Relaxed structures from a DFT study of Li on Al's site in ScAl7N8 (Cm)

They can include metastable forms and reference structures, such as a clean host or a free molecule. Learned potentials proposed many of the starting structures, and made any amorphous part.

A periodic cell (Al27LiN32Sc4, charge +1, atomic moments summing to 0.7 μB), relaxed in r2SCAN with forces of up to 0.13 eV/Å left:
64
Lattice="-5.0116 6.3218 5.4805 5.0116 6.3218 -5.4805 -5.0257 6.3218 -5.484" pbc="T T T"
Al 0.038 11.042 -8.166
Al -2.49 9.469 -7.343
N -0.591 9.475 -7.339
Al -2.417 12.645 -7.299
N -0.522 12.644 -7.307
N -2.968 9.435 -5.47
N 1.967 9.424 -5.492
Al -4.96 9.473 -5.481
N -2.906 12.645 -5.473
Al -4.96 15.817 -5.481
N -2.968 15.855 -5.469
Sc -0.111 9.231 -5.402
Sc -4.992 12.645 -5.295
Al -2.696 7.77 -4.564
N -0.536 11.049 -4.585
Al -2.425 11.055 -4.558
Al -2.425 14.234 -4.558
Al 2.611 7.913 -4.539
N -5.535 8.026 -4.463
N -5.64 10.892 -4.522
N -5.64 14.397 -4.522
N -5.535 17.263 -4.462
N -0.758 5.61 -4.287
N -0.758 7.035 -4.288
Al -5.002 11.04 -2.768
N -3.081 11.038 -2.775
Al 0.058 11.058 -2.798
Al -5.002 14.249 -2.768
N -3.081 14.251 -2.774
N -3.058 4.751 -2.705
N 1.947 4.76 -2.729
Al -4.974 7.925 -2.686
N -3.059 7.894 -2.706
N 1.947 7.885 -2.729
Al 0.062 4.853 -2.586
Al 0.061 7.793 -2.587
N -0.608 12.644 -2.11
N -5.586 12.644 -2.021
N -0.531 3.182 -1.872
Al -7.502 9.498 -1.862
N -5.603 9.493 -1.859
N -0.532 9.464 -1.871
Al -7.464 12.645 -1.884
Al -2.477 12.644 -1.931
Al -2.471 3.146 -1.832
Al -2.495 6.323 -1.769
Al -2.472 9.499 -1.832
N -0.604 6.323 -1.709
Li -4.639 12.644 -0.338
N -8.176 12.645 -0.121
Sc -0.239 12.644 -0.082
Al -4.982 6.323 0.015
N -3.051 6.323 0.045
N -3.046 9.543 -0.011
N -2.686 12.645 -0.037
Sc -5.123 9.736 0.078
Al -2.5 4.69 0.917
N -5.547 7.919 0.896
Al -2.5 7.956 0.917
Al -2.401 11.055 0.941
Al -7.709 11.197 0.917
N -3.069 4.724 2.727
Al -4.953 7.909 2.682
N -3.069 7.922 2.727

A periodic cell (Al27LiN32Sc4, charge +3, atomic moments summing to 0.6 μB), relaxed in r2SCAN with forces of up to 0.43 eV/Å left:
64
Lattice="-5.0116 6.3218 5.4805 5.0116 6.3218 -5.4805 -5.0257 6.3218 -5.484" pbc="T T T"
Al -0.001 11.04 -8.071
Al -2.521 9.443 -7.327
N -0.633 9.466 -7.325
Al 2.507 9.46 -7.315
Al -2.436 12.643 -7.274
N -0.56 12.643 -7.278
N 1.979 9.403 -5.473
N -3.065 9.481 -5.489
N -2.966 12.642 -5.473
N -3.065 15.805 -5.489
Sc -0.121 9.254 -5.398
Sc -5.053 12.643 -5.279
N -0.574 11.046 -4.588
Al -2.469 11.059 -4.56
Al -2.469 14.226 -4.561
Al -3.258 7.878 -4.542
Al 2.667 7.923 -4.533
N -5.377 8.023 -4.458
N -5.696 10.905 -4.502
N -5.695 14.38 -4.503
N -5.378 17.261 -4.459
N -0.348 5.727 -4.344
N -0.338 6.918 -4.338
Al -5.035 11.044 -2.759
N -3.108 11.043 -2.769
Al 0.048 11.052 -2.817
Al -5.036 14.243 -2.76
N -3.108 14.243 -2.768
N -3.095 4.741 -2.684
N 1.956 4.758 -2.74
N -3.095 7.901 -2.685
N 1.958 7.885 -2.739
Al -5.013 7.924 -2.589
Al 0.115 4.801 -2.438
Al 0.117 7.839 -2.439
N -0.6 12.642 -2.154
N -5.612 12.644 -2.019
Al -2.444 12.642 -1.985
N -0.564 3.174 -1.869
N -0.563 9.467 -1.871
Al -2.524 6.321 -1.784
N -0.62 6.32 -1.751
Al -7.53 9.521 -1.846
N -5.643 9.499 -1.843
Al -2.504 9.502 -1.835
Al -7.479 12.643 -1.845
Li -4.451 12.649 -0.539
Sc -0.293 12.643 -0.16
Al -0.014 3.221 -0.018
Al -5 6.321 0.033
N -3.078 6.321 0.034
Al -0.014 9.42 -0.019
N -3.032 9.56 0.006
N -8.131 12.642 -0.034
N -2.556 12.643 -0.04
Sc -5.132 9.71 0.085
Al -2.544 4.704 0.934
N -5.586 7.917 0.892
Al -2.544 7.937 0.934
Al -2.345 11.041 0.947
Al -8.267 11.084 0.939
N -3.096 4.73 2.745
Al -4.964 7.911 2.663
N -3.097 7.912 2.745

A periodic cell (Al27LiN32Sc4, charge -2), relaxed in r2SCAN with forces of up to 0.11 eV/Å left:
64
Lattice="-5.0116 6.3218 5.4805 5.0116 6.3218 -5.4805 -5.0257 6.3218 -5.484" pbc="T T T"
Al 0.012 11.049 -8.197
N -0.638 9.45 -7.439
Al -2.517 9.489 -7.335
Al -2.406 12.647 -7.308
N -0.559 12.501 -7.218
N -2.93 6.329 -5.488
Al 0.019 6.319 -5.472
N 1.963 6.315 -5.465
Al -4.995 9.472 -5.457
N -3.026 9.499 -5.478
Sc -0.03 9.505 -5.496
N 2.035 9.505 -5.489
N -2.974 12.65 -5.474
N -3.056 15.801 -5.452
Sc -5.02 6.347 -5.44
Al -4.999 15.813 -5.45
N -5.646 8.004 -4.614
N -0.563 7.82 -4.525
Al -2.468 7.898 -4.515
Al 2.564 7.927 -4.535
N -5.606 10.979 -4.504
Al -2.474 11.088 -4.53
N -0.598 11.15 -4.45
Al -2.47 14.208 -4.538
N -5.611 14.313 -4.503
N -5.615 17.286 -4.481
Al 0.03 4.763 -2.75
N -3.078 4.723 -2.734
N 1.929 4.754 -2.733
Li -4.978 7.921 -2.723
N -2.937 7.927 -2.731
Al -0.006 7.886 -2.739
N 1.917 7.888 -2.721
Al -4.999 11.029 -2.728
N -3.082 11.063 -2.722
Al 0.026 11.089 -2.708
Al -4.985 14.236 -2.747
N -3.076 14.241 -2.72
N -0.625 6.305 -1.941
Al -2.536 6.35 -1.862
N -5.696 9.59 -1.879
N -0.625 12.648 -1.915
Al -2.436 3.171 -1.823
N -0.522 3.177 -1.845
Al -7.516 9.484 -1.845
Al -2.447 9.465 -1.843
N -0.511 9.499 -1.806
Al -7.453 12.642 -1.83
Al -2.505 12.646 -1.829
N -5.539 12.663 -1.846
Al -4.999 6.303 0.019
N -3.028 6.323 0.021
Sc -0.01 6.321 -0.016
Sc -5.023 9.461 -0.042
N -2.936 9.484 -0.005
Al -2.465 4.73 0.946
Al -2.469 7.919 0.938
Al -2.466 11.048 0.941
Al -7.472 11.078 0.935
N -5.608 7.793 0.997
N -5.594 11.152 0.975
N -3.089 4.768 2.751
Al -4.994 7.883 2.754
N -3.082 7.889 2.755

A periodic cell (Al27LiN32Sc4), relaxed in r2SCAN with forces of up to 0.56 eV/Å left:
64
Lattice="-5.0116 6.3218 5.4805 5.0116 6.3218 -5.4805 -5.0257 6.3218 -5.484" pbc="T T T"
Al 0.027 10.995 -8.19
N -0.629 9.411 -7.425
Al -2.622 15.745 -7.436
Al -2.508 9.461 -7.328
Al -2.419 12.597 -7.299
N -0.563 12.43 -7.194
N -3.029 6.336 -5.454
N -3.031 9.492 -5.451
Sc -0.044 9.528 -5.48
N 2.033 9.513 -5.467
N -2.942 12.649 -5.458
N -2.958 15.798 -5.526
Al -4.954 15.85 -5.463
N 2.051 6.364 -5.427
Al -4.974 9.61 -5.407
Sc -5.111 6.519 -5.258
N -0.548 7.789 -4.566
N -5.613 11.122 -4.578
Al -2.438 7.889 -4.519
Al -2.46 11.097 -4.511
Al -2.442 14.206 -4.536
N -5.611 14.372 -4.508
N -5.583 17.344 -4.508
Al 2.429 7.988 -4.431
N -0.595 11.176 -4.393
N -5.721 8.417 -3.995
Al -4.98 11.05 -2.862
Al 0.04 4.69 -2.777
N -3.063 4.682 -2.748
N 1.937 4.709 -2.739
Al -0.096 7.847 -2.75
N 1.811 7.818 -2.682
N -2.829 7.896 -2.717
N -3.085 11.051 -2.697
Al 0.034 11.11 -2.654
Al -4.99 14.197 -2.747
N -3.067 14.215 -2.725
Li -4.739 7.632 -2.565
N -5.748 9.255 -2.56
N -0.621 6.227 -1.985
Al -2.492 6.289 -1.855
Al -2.445 3.142 -1.808
N -0.522 3.119 -1.765
Al -2.411 9.461 -1.833
N -0.495 9.496 -1.794
Al -7.489 12.629 -1.804
N -5.55 12.562 -1.828
Al -2.477 12.646 -1.812
N -0.585 12.679 -1.8
Sc -5.098 9.395 -0.257
Sc 0.027 6.419 -0.081
Al -4.989 6.288 0.04
N -3.04 6.338 0.005
N -3.023 9.493 -0.027
Al -4.941 12.61 0.008
Al -2.472 4.78 0.929
Al -2.483 7.931 0.926
Al -2.471 11.03 0.94
Al -7.468 11.075 0.923
N -5.563 11.06 0.894
N -5.559 7.849 0.978
N -3.079 4.761 2.751
Al -4.96 7.881 2.769
N -3.061 7.871 2.755

A periodic cell (Al27LiN32Sc4, atomic moments summing to 1.4 μB), relaxed in r2SCAN with forces of up to 0.25 eV/Å left:
64
Lattice="-5.0116 6.3218 5.4805 5.0116 6.3218 -5.4805 -5.0257 6.3218 -5.484" pbc="T T T"
Al 0.014 11.015 -8.203
N -0.644 9.442 -7.431
Al -2.553 15.803 -7.352
Al -2.52 9.487 -7.336
Al -2.404 12.631 -7.302
N -0.528 12.486 -7.212
N -2.969 6.322 -5.481
Al 0.035 6.319 -5.465
N 1.991 6.334 -5.457
Al -4.98 9.533 -5.475
N -3.03 9.503 -5.472
Sc -0.035 9.517 -5.493
N 2.037 9.504 -5.482
N -2.968 12.653 -5.48
N -3.023 15.801 -5.479
Sc -5.051 6.365 -5.408
Al -4.983 15.811 -5.448
Al -2.459 7.896 -4.589
N -0.575 7.815 -4.509
Al 2.529 7.946 -4.522
N -5.633 8.088 -4.513
N -5.609 11.014 -4.522
Al -2.468 11.098 -4.533
Al -2.471 14.206 -4.536
N -5.611 14.322 -4.502
N -5.613 17.288 -4.494
N -0.599 11.157 -4.439
Al 0.017 4.751 -2.765
Al -4.98 11.086 -2.776
N -3.082 4.703 -2.744
N 1.923 4.758 -2.726
Li -5.01 7.817 -2.679
N -2.854 7.91 -2.724
Al 0.028 7.883 -2.744
N 1.935 7.873 -2.716
N -3.079 11.062 -2.72
Al 0.028 11.098 -2.702
Al -4.99 14.229 -2.742
N -3.079 14.232 -2.726
N -0.657 6.318 -1.975
N -5.689 9.55 -2.012
N -0.614 12.658 -1.889
Al -2.447 3.155 -1.822
N -0.53 3.172 -1.834
Al -2.55 6.268 -1.819
Al -2.42 9.526 -1.802
N -0.506 9.482 -1.811
Al -7.47 12.646 -1.826
N -5.548 12.645 -1.824
Al -2.498 12.654 -1.83
Sc -5.048 9.439 -0.071
Al -4.992 6.297 0.044
N -3.036 6.329 0.03
Sc -0.009 6.349 -0.037
N -2.971 9.484 -0.001
Al -2.47 4.74 0.944
Al -2.477 11.049 0.948
Al -7.477 11.073 0.932
N -5.59 11.132 0.946
N -5.597 7.811 0.995
Al -2.471 7.921 0.95
N -3.085 4.765 2.755
Al -4.985 7.889 2.758
N -3.081 7.891 2.76

A periodic cell (Al27LiN32Sc4, charge +2), relaxed in r2SCAN with forces of up to 0.53 eV/Å left:
64
Lattice="-5.0116 6.3218 5.4805 5.0116 6.3218 -5.4805 -5.0257 6.3218 -5.484" pbc="T T T"
Al 0.028 11.01 -8.19
N -0.616 9.433 -7.407
Al -2.82 15.709 -7.359
Al -2.493 9.448 -7.33
Al -2.424 12.571 -7.282
N -0.563 12.488 -7.222
N -3.025 6.329 -5.451
Sc 0.011 9.53 -5.488
Al -4.919 9.707 -5.495
N -2.975 15.785 -5.488
N 2.044 6.326 -5.432
N -3.028 9.48 -5.45
N 2.135 9.464 -5.423
N -2.921 12.637 -5.447
Al -4.975 15.848 -5.429
Sc -5.107 6.481 -5.343
N -0.514 7.793 -4.567
N -5.578 11.165 -4.597
Al -2.418 7.888 -4.535
Al -2.435 11.085 -4.519
Al -2.438 14.191 -4.513
N -5.622 14.378 -4.488
N -5.585 17.359 -4.512
Al 2.266 7.889 -4.415
N -0.568 11.162 -4.418
N -5.86 8.634 -3.907
Al -4.915 11.168 -2.902
Al 0.048 4.694 -2.772
N -5.854 9.296 -2.772
N -3.071 4.671 -2.724
N 1.943 4.698 -2.731
Al -0.124 7.822 -2.742
N -2.863 7.902 -2.729
N -3.061 11.037 -2.698
Al 0.043 11.094 -2.68
Al -4.984 14.218 -2.739
N -3.061 14.205 -2.707
Li -4.706 7.582 -2.564
N 1.782 7.775 -2.648
N -0.641 6.218 -1.983
Al -2.417 3.126 -1.817
N -0.508 3.112 -1.777
Al -2.5 6.278 -1.845
Al -2.395 9.458 -1.824
N -0.46 9.484 -1.792
Al -7.473 12.625 -1.798
N -5.541 12.571 -1.822
Al -2.473 12.636 -1.815
N -0.571 12.652 -1.828
Sc -5.104 9.426 -0.192
Sc 0.053 6.471 -0.1
Al -4.985 6.3 0.035
N -3.046 6.328 0.007
N -3.027 9.483 -0.029
Al -4.953 12.592 0.001
Al -2.439 4.798 0.926
Al -2.488 7.919 0.933
Al -7.484 11.07 0.948
N -5.574 11.06 0.913
N -5.555 7.855 0.982
Al -2.472 11.01 0.95
N -3.03 4.726 2.753
Al -4.938 7.877 2.759
N -3.05 7.854 2.763

A periodic cell (Al27LiN32Sc4, charge -1, atomic moments summing to 0.7 μB), relaxed in r2SCAN with forces of up to 0.15 eV/Å left:
64
Lattice="-5.0116 6.3218 5.4805 5.0116 6.3218 -5.4805 -5.0257 6.3218 -5.484" pbc="T T T"
Al 0.022 11.031 -8.189
N -0.634 9.437 -7.433
Al -2.576 15.795 -7.354
Al -2.51 9.475 -7.327
Al -2.41 12.622 -7.3
N -0.557 12.484 -7.211
N -2.953 6.321 -5.476
Al 0.042 6.309 -5.466
N 1.992 6.318 -5.457
Al -4.977 9.51 -5.462
N -3.022 9.489 -5.465
Sc -0.039 9.507 -5.486
N 2.03 9.505 -5.486
N -2.967 12.647 -5.466
N -3.024 15.797 -5.468
Sc -5.035 6.375 -5.394
Al -4.982 15.812 -5.447
N -0.556 7.802 -4.528
Al -2.455 7.888 -4.509
Al 2.509 7.94 -4.517
N -5.668 8.078 -4.515
N -5.609 10.996 -4.518
Al -2.468 11.087 -4.524
Al -2.465 14.202 -4.531
N -5.605 14.319 -4.499
N -5.602 17.291 -4.486
N -0.597 11.155 -4.434
Al 0.035 4.738 -2.759
Al -4.978 11.061 -2.773
N -3.07 4.712 -2.736
N 1.935 4.734 -2.734
Li -4.912 7.811 -2.679
N -2.918 7.92 -2.724
Al -0.018 7.872 -2.738
N 1.906 7.864 -2.712
N -3.076 11.053 -2.711
Al 0.029 11.09 -2.695
Al -4.983 14.224 -2.742
N -3.072 14.228 -2.718
N -0.618 6.281 -1.956
N -5.724 9.551 -2.001
Al -2.519 6.335 -1.863
N -0.61 12.652 -1.879
Al -2.439 3.162 -1.821
N -0.521 3.156 -1.83
Al -2.428 9.456 -1.834
N -0.498 9.492 -1.797
Al -7.465 12.641 -1.821
N -5.543 12.635 -1.831
Al -2.494 12.641 -1.825
Sc -5.034 9.428 -0.086
Al -4.988 6.29 0.026
N -3.027 6.324 0.015
Sc -0.004 6.335 -0.032
N -2.961 9.478 -0.003
Al -2.471 4.74 0.937
Al -2.465 7.912 0.939
Al -2.464 11.036 0.944
Al -7.466 11.071 0.94
N -5.577 11.115 0.946
N -5.591 7.803 0.995
N -3.086 4.77 2.749
Al -4.981 7.877 2.759
N -3.074 7.884 2.756

A periodic cell (Al27LiN32Sc4, charge +1, atomic moments summing to 0.7 μB), relaxed in r2SCAN with forces of up to 0.10 eV/Å left:
64
Lattice="-5.0116 6.3218 5.4805 5.0116 6.3218 -5.4805 -5.0257 6.3218 -5.484" pbc="T T T"
Al 0.03 11 -8.191
N -0.623 9.42 -7.418
Al -2.708 15.725 -7.405
Al -2.5 9.453 -7.328
Al -2.421 12.58 -7.29
N -0.562 12.457 -7.207
N -3.032 6.333 -5.452
Sc -0.023 9.525 -5.481
N 2.07 9.49 -5.45
N -2.932 12.642 -5.454
Al -4.962 15.848 -5.451
N -2.961 15.792 -5.516
N 2.052 6.35 -5.426
N -3.029 9.487 -5.449
Al -4.944 9.661 -5.446
Sc -5.113 6.5 -5.305
N -0.538 7.787 -4.562
N -5.598 11.148 -4.589
Al -2.429 7.888 -4.525
Al -2.445 11.093 -4.513
Al -2.44 14.199 -4.528
N -5.617 14.377 -4.499
N -5.582 17.351 -4.512
Al 2.357 7.946 -4.422
N -0.581 11.171 -4.404
N -5.785 8.545 -3.929
Al -4.946 11.107 -2.886
Al 0.043 4.691 -2.77
N -3.065 4.676 -2.739
N 1.939 4.702 -2.734
Al -0.101 7.835 -2.746
N 1.8 7.793 -2.667
N -2.86 7.899 -2.723
N -5.798 9.266 -2.693
N -3.073 11.046 -2.697
Al 0.041 11.101 -2.666
Al -4.986 14.206 -2.744
N -3.063 14.209 -2.719
Li -4.731 7.6 -2.559
N -0.632 6.225 -1.986
Al -2.498 6.284 -1.851
Al -2.436 3.133 -1.809
N -0.517 3.114 -1.764
Al -2.404 9.459 -1.831
N -0.483 9.488 -1.795
Al -7.482 12.625 -1.801
N -5.545 12.561 -1.823
Al -2.475 12.643 -1.813
N -0.577 12.665 -1.812
Sc -5.099 9.415 -0.221
Sc 0.039 6.447 -0.091
Al -4.984 6.294 0.038
N -3.041 6.334 0.007
N -3.025 9.489 -0.027
Al -4.945 12.603 0.008
Al -2.459 4.783 0.927
Al -2.486 7.925 0.932
Al -2.471 11.021 0.946
Al -7.476 11.073 0.934
N -5.566 11.059 0.905
N -5.556 7.855 0.979
N -3.057 4.744 2.753
Al -4.95 7.88 2.765
N -3.056 7.863 2.762

A periodic cell (Al27LiN32Sc4, charge +4), relaxed in r2SCAN with forces of up to 0.69 eV/Å left:
64
Lattice="-5.0116 6.3218 5.4805 5.0116 6.3218 -5.4805 -5.0257 6.3218 -5.484" pbc="T T T"
Al 0.017 11.013 -8.033
Al -2.474 9.406 -7.293
N -0.605 9.427 -7.326
Al 2.545 9.419 -7.272
Al -2.428 12.638 -7.262
N -0.549 12.616 -7.261
N 2.483 6.292 -5.455
N -3.068 9.524 -5.487
N -2.978 12.632 -5.467
N -3.018 15.752 -5.476
Sc -0.082 9.316 -5.388
N 2.024 9.391 -5.44
Al -5.001 9.509 -5.443
Sc -5.068 12.632 -5.362
N -2.655 6.277 -5.308
N -1.318 6.309 -4.861
Al 2.676 7.927 -4.48
N -5.652 10.919 -4.478
Al -2.45 11.079 -4.545
N -0.553 11.077 -4.548
Al -2.439 14.179 -4.538
N -5.661 14.342 -4.48
N -5.278 17.243 -4.466
N -0.964 7.481 -4.416
N -5.362 8.001 -4.425
Al -2.971 8.023 -4.424
Al 0.059 11.022 -2.773
N 2 4.71 -2.729
N 1.955 7.858 -2.734
Al -4.966 11.015 -2.737
N -3.056 11.006 -2.742
Al -4.97 14.21 -2.739
N -3.059 14.211 -2.74
N -3.083 4.687 -2.627
Al 0.073 7.784 -2.635
Al -4.984 7.891 -2.579
N -3.095 7.883 -2.594
Al 0.199 4.693 -2.346
N -0.566 12.607 -2.068
Al -7.368 12.592 -1.953
N -0.597 6.238 -1.904
N -0.532 9.406 -1.872
N -5.52 12.605 -1.932
Al -2.449 12.607 -1.941
N -0.533 3.103 -1.818
Al -2.503 6.275 -1.778
Al -7.511 9.466 -1.834
N -5.62 9.472 -1.838
Al -2.465 9.478 -1.784
Li -4.497 12.693 -0.268
Sc -0.363 12.653 -0.085
Al -4.956 6.307 0.043
Al 0.03 9.361 -0.043
N -3.007 9.532 0.047
N -3.021 6.295 0.053
Sc -5.127 9.656 0.083
N -5.548 7.878 0.928
Al -2.503 4.682 0.955
Al -2.512 7.91 0.955
Al -8.27 10.935 1.031
Al -2.328 10.991 0.982
Al -4.941 7.86 2.705
N -3.069 4.706 2.783
N -3.059 7.856 2.794

A periodic cell (Al27LiN32Sc4, charge +3, atomic moments summing to 0.7 μB), relaxed in r2SCAN with forces of up to 0.16 eV/Å left:
64
Lattice="-5.0116 6.3218 5.4805 5.0116 6.3218 -5.4805 -5.0257 6.3218 -5.484" pbc="T T T"
Al 0.013 11.019 -8.041
Al -2.485 9.406 -7.294
N -0.618 9.434 -7.346
Al 2.544 9.423 -7.267
Al -2.436 12.646 -7.262
N -0.552 12.624 -7.267
Al -2.507 15.787 -7.317
N -3.043 9.483 -5.464
N -2.97 12.627 -5.459
N -3.021 15.758 -5.471
Sc -0.082 9.3 -5.408
N 2.01 9.396 -5.444
Al -4.981 9.476 -5.421
N -2.621 6.242 -5.332
Sc -5.06 12.633 -5.346
N -1.25 6.177 -4.752
Al 2.639 7.921 -4.48
N -5.647 10.903 -4.492
Al -2.444 11.068 -4.54
N -0.556 11.077 -4.543
Al -2.439 14.186 -4.536
N -5.668 14.355 -4.498
N -5.292 17.249 -4.464
N -0.825 7.465 -4.435
N -5.46 8.002 -4.419
Al -2.746 7.97 -4.428
Al 0.054 11.028 -2.77
Al -4.979 14.22 -2.758
N 1.982 4.715 -2.727
Al 0.039 7.781 -2.664
N 1.935 7.859 -2.721
Al -4.972 11.021 -2.749
N -3.061 11.005 -2.745
N -3.061 14.219 -2.742
N -3.091 4.69 -2.621
Al -4.979 7.898 -2.612
N -3.093 7.882 -2.615
Al 0.17 4.709 -2.356
N -0.579 12.616 -2.061
N -5.51 12.618 -1.993
N -0.603 6.248 -1.863
N -0.541 9.417 -1.867
Al -7.354 12.597 -1.903
Al -2.468 12.607 -1.932
N -0.53 3.106 -1.81
Al -2.505 6.28 -1.775
N -5.622 9.475 -1.841
Al -2.473 9.478 -1.787
Li -4.565 12.753 -0.286
Sc -0.363 12.667 -0.07
Al -4.967 6.31 0.043
Al 0.028 9.376 -0.048
N -3.019 9.531 0.046
N -2.558 12.608 0.02
N -3.03 6.297 0.056
Sc -5.139 9.684 0.078
N -5.551 7.891 0.927
Al -2.502 4.68 0.957
Al -2.519 7.912 0.959
Al -8.248 10.966 1.026
Al -2.342 10.997 0.977
Al -4.944 7.863 2.706
N -3.069 4.712 2.785
N -3.064 7.856 2.795

A periodic cell (Al55LiN64Sc8, charge -2), relaxed in r2SCAN:
128
Lattice="-10.0372 -6.3218 -0.0035 10.0372 -6.3218 0.0035 0.0141 -6.3218 10.9645" pbc="T T T"
N -2.945 -9.485 0.003
Al 0.034 -9.494 0.031
N 1.966 -9.488 0.005
Sc -5.036 -9.447 0.001
Li -4.986 -6.324 0.014
N -2.736 -6.322 0.017
Sc -0.155 -6.322 0
N 1.995 -6.322 0.002
Al 5.03 -6.322 0.034
N 6.988 -6.322 0.019
Sc -5.036 -3.196 0.001
N -2.945 -3.159 0.003
N 1.966 -3.155 0.006
Al 0.033 -3.149 0.032
Al 2.583 -11.083 0.947
Al -2.476 -11.047 0.941
Al -7.453 -7.882 0.943
Al -2.456 -7.91 0.944
Al 2.526 -7.887 0.933
Al 7.561 -7.918 0.945
Al 2.526 -4.756 0.933
Al -2.456 -4.734 0.945
N -0.593 -10.984 0.991
N -0.556 -8.039 1.018
N 4.415 -7.805 0.985
N 4.415 -4.838 0.985
N -0.556 -4.604 1.018
N -0.593 -1.659 0.991
N -5.636 -7.915 1.056
N -5.637 -4.726 1.057
Al 0.025 -11.048 2.748
Al -10.011 -7.917 2.745
Al -4.989 -7.883 2.735
Al 5.033 -7.893 2.743
Al -4.989 -4.76 2.735
Al 5.033 -4.75 2.743
N -3.088 -11.076 2.756
N 1.921 -11.053 2.768
N -8.116 -7.912 2.764
N -3.07 -7.887 2.768
Al 0.043 -7.93 2.756
N 1.948 -7.921 2.768
N 6.949 -7.89 2.759
N -3.07 -4.757 2.768
Al 0.043 -4.713 2.756
N 1.948 -4.723 2.769
Al 2.512 -12.643 3.638
Al -2.515 -9.48 3.64
N -0.631 -9.489 3.555
Al 7.522 -9.486 3.644
N -5.644 -6.322 3.563
Al 2.516 -6.322 3.644
N 4.397 -6.322 3.552
N -0.631 -3.154 3.555
Al -2.452 -12.644 3.656
N -0.537 -12.643 3.664
Al -7.445 -9.471 3.653
N -5.532 -9.484 3.684
Al 2.592 -9.494 3.656
N 4.505 -9.481 3.687
Al -2.433 -6.322 3.655
N -0.511 -6.322 3.669
N -2.953 -12.643 5.482
Al 0.033 -12.643 5.506
N 1.985 -12.643 5.5
N -7.969 -9.479 5.479
Al -4.978 -9.473 5.507
N -3.023 -9.478 5.501
Sc 0 -9.479 5.481
N 2.068 -9.486 5.482
Al 5.059 -9.492 5.51
N 7.015 -9.487 5.504
Sc -5.011 -6.321 5.479
N -2.939 -6.322 5.485
Al 0.042 -6.322 5.516
N 1.995 -6.321 5.503
Sc 5.006 -6.322 5.497
Sc 0 -3.164 5.481
Al -2.465 -14.21 6.431
Al 2.559 -14.237 6.429
Al -2.465 -11.076 6.431
Al 7.574 -11.078 6.437
Al -7.472 -11.043 6.433
Al 2.559 -11.05 6.429
N -5.595 -10.945 6.443
N 4.442 -8.02 6.447
Al -2.463 -7.887 6.434
Al 2.566 -7.922 6.436
N -0.579 -14.134 6.459
N -0.579 -11.152 6.458
N 4.441 -10.978 6.474
N -5.596 -7.987 6.47
N -0.582 -7.806 6.474
N -0.582 -4.837 6.474
Al -4.993 -14.222 8.22
N -3.069 -14.244 8.231
Al 0.04 -14.208 8.222
N 1.945 -14.216 8.232
Al -10.003 -11.082 8.232
N -8.11 -11.073 8.23
Al -4.993 -11.065 8.221
Al 0.04 -11.078 8.222
N 1.945 -11.071 8.232
N 6.955 -11.05 8.245
N -3.069 -11.043 8.231
Al 5.04 -11.039 8.242
Al -4.997 -7.925 8.238
N -3.082 -7.915 8.241
Al 0.034 -7.882 8.235
N 1.927 -7.892 8.234
N -5.565 -12.643 8.968
N -0.598 -12.643 8.974
N -5.649 -9.489 9.009
N 4.388 -9.476 9.013
N -0.634 -6.321 9.028
Al -2.439 -15.797 9.146
N -0.521 -15.804 9.141
Al 2.514 -15.814 9.124
Al -7.403 -12.643 9.132
Al -2.502 -12.644 9.133
N 4.483 -12.643 9.149
Al 7.523 -12.643 9.132
Al -2.439 -9.489 9.147
N -0.521 -9.482 9.142
Al 2.514 -9.473 9.124
Al 2.553 -12.643 9.156
Sc -10.013 -12.643 10.955
N -7.96 -12.644 10.954
